Calculated properties

When Sr₃PbO₄(111) surface [Fmm2, No. 42] is calculated with DFT-r2SCAN (remark: may be polar), the specific surface energy is 0.73 J/m2. When Cu₂Mg₅Cd₃I₁₈(101̄0) surface [P321, No. 150] is calculated with r2SCAN+rVV10 (remark: perhaps lowered by a distortion), the specific surface energy is 0.20 J/m2. We ran r2SCAN+rVV10 on Zn2AsBr [I-42d] and found that its formation enthalpy is -0.49 eV/atom. We ran r2SCAN+rVV10 with independent particles and HSE06's gap, at 589 nm on LiZn3AlO8H8Br4Cl2 [P1] and found that its double refraction at 589 nm (if that is longer than the direct-gap wavelength) is 1.197. We ran phonons alone in r2SCAN, at 300 K on Cr₉C₇N₂ [P6̄m2, No. 187] (spin-orbit: if heavy) and found that its resistivity due to electron-phonon scattering at room temperature is 8.28 μΩ cm and its electron λ_mfp (300 K, r2SCAN, any SOC correction applied) is 22.9 nm. When MnCu3 [P63/mmc] is calculated with DFT-r2SCAN, the formation enthalpy is -0.01 eV/atom. When Cu₂ZnPtO₄ [Cmmm, No. 65] is calculated with r2SCAN+U, the magnetization M is 0.00 Bohr magnetons per atom. When KNaAl2Sb8 [P21/m] is calculated with r2SCAN+rVV10, the κL along the highest-κ direction at room temperature (r2SCAN, BTE) is 1.95 W/(m K). We ran the bands' velocities (r2SCAN, with PBEsol's spin-orbit correction) on LaThAs₂ [P4/mmm, No. 123] (spin-orbit: if heavy) and found that its r2SCAN plasma frequency is 4.17 eV. When NH₄Ga₄F₁₂ [I4̄3m, No. 217] is calculated with DFT-r2SCAN, the B0 is 104 GPa. We ran DFT-HSE06 on hauerite (MnS2) [Pa-3] and found that its theoretical smallest direct gap is 2.40 eV. We ran DFT-HSE06 on AgAl₃Sb₂Te₂ [Pmc2₁, No. 26] and found that its theoretical smallest direct gap is 1.68 eV.